When As substituting for S (site 4 of 4) in TaWS4 [P-3m1] (4.17% As) is calculated with rev-vdW-DF2, the DOS near EF (about ±0.4 eV) is 0.355 states/eV per atom. When niobium [Im-3m] is calculated with r²SCAN, the DOS near EF (about ±0.4 eV) is 1.355 states/eV per atom. When HfNiPt5Si8V [Pm] is calculated with revTPSS, the DOS near EF (about ±0.4 eV) is 0.422 states/eV per atom. We ran RPBE on B on the C site (BC) (site 2 of 3) in C4NbTi3 [Pmmm] (B doping level: 25%) and found that its DOS near EF (about ±0.4 eV) is 0.187 states/eV per atom. When ordered W0.5Mo0.5Si2 [Fddd] is calculated with r²SCAN, the DOS near EF (about ±0.4 eV) is 0.098 states/eV per atom. We ran PBEsol on a neutral C interstitial in YB6 [Pm-3m] (28-atom cell) and found that its DOS near EF (about ±0.4 eV) is 0.122 states/eV per atom. When Si on the Sb site (SiSb) (site 2 of 2) in BiPtSb [R3] (site fraction 1/8) is calculated with rev-vdW-DF2, the DOS near EF (about ±0.4 eV) is 0.295 states/eV per atom. When skutterudite LaOs4P12 is calculated with PBE (remark: doubtful), the DOS near EF (about ±0.4 eV) is 0.238 states/eV per atom. We ran PBEsol on ordered Hf0.8Zr0.2N [R-3m] and found that its DOS near EF (about ±0.4 eV) is 0.307 states/eV per atom. We ran r2SCAN+rVV10 on Al [Fm-3m] (remark: doubtful) and found that its DOS near EF (about ±0.4 eV) is 0.351 states/eV per atom. When Fe3CoPd4Ni4 [Pmm2] is calculated with r²SCAN, the DOS near EF (about ±0.4 eV) is 0.594 states/eV per atom, the spin polarization around the Fermi energy is -56.31 % and the highest spin moment of any atom is 3.407 Bohr magnetons. When Sb on the Se site (SbSe) (next to 2 Nb and 1 W) in MoNbSe8W2 [Pmm2] (Sb doping level: 12.5%) is calculated with PBE (remark: doubtful: the average over energy may be far from the value at the Fermi level itself, and can even change the other way), the DOS near EF (about ±0.4 eV) is 0.278 states/eV per atom. We ran RPBE on SnSi7Ge7C [R3m] and found that its DOS near EF (about ±0.4 eV) is 0.083 states/eV per atom. When Bi on the Mo site (BiMo) (site 2 of 2) in molybdenum mononitride [P63/mmc] (site fraction 1/16) is calculated with LDA, the DOS near EF (about ±0.4 eV) is 0.442 states/eV per atom. We ran PBE on a neutral Co vacancy (12-fold site) in Mn2Co21B6 [Fm-3m] (29-atom cell) and found that its DOS near EF (about ±0.4 eV) is 1.125 states/eV per atom, its spin polarization around the Fermi energy is -31.36 %, its total magnetic moment per cell is 26.91 Bohr magnetons and its highest spin moment of any atom is 2.839 Bohr magnetons. We ran PBEsol on a neutral Si monovacancy (VSi) (site 3 of 6) in ordered TiTa0.5Nb0.5Si4 [Cm] (24-atom simulation cell) and found that its DOS near EF (about ±0.4 eV) is 0.306 states/eV per atom. When C3GePb2Si3Sn3 [Cm] is calculated with r²SCAN (remark: doubtful), the DOS near EF (about ±0.4 eV) is 0.205 states/eV per atom. We ran PBE on P substituting for Sn (10-fold site) in Au2CdHfSn2 [R3m] (1 in 8) and found that its DOS near EF (about ±0.4 eV) is 0.283 states/eV per atom. We ran SCAN on As on the Se site (AsSe) in cubic palladium diselenide (site fraction 1/16) and found that its DOS near EF (about ±0.4 eV) is 0.523 states/eV per atom. When Hg on the Al site (HgAl) (11-fold site) in Al3Cu2 [P-3m1] (+1.6% biaxial strain in the (0001) plane, 1/27 doping) is calculated with PBE, the DOS near EF (about ±0.4 eV) is 0.290 states/eV per atom. When neutral H at an interstitial site (H_i) in ordered Sn0.25Ge0.75 [P3m1] (36-atom simulation cell) is calculated with PBE, the DOS near EF (about ±0.4 eV) is 0.146 states/eV per atom. We ran PBEsol on a neutral Mo-on-Se antisite in MoOSe [P213] (24-atom cell) (remark: doubtful: the average over energy may be far from the value at the Fermi level itself, and can even change the other way) and found that its DOS near EF (about ±0.4 eV) is 0.800 states/eV per atom. We ran PBEsol on a neutral Mo-on-W antisite (next to 4 Mo and 4 W) in W3Mo5 [C2/m] (32-atom cell) and found that its DOS near EF (about ±0.4 eV) is 0.588 states/eV per atom. When a neutral Ta antisite on the Nb site (TaNb) in CNNbTa [R3m] (28-atom simulation cell) is calculated with PBE, the DOS near EF (about ±0.4 eV) is 0.309 states/eV per atom.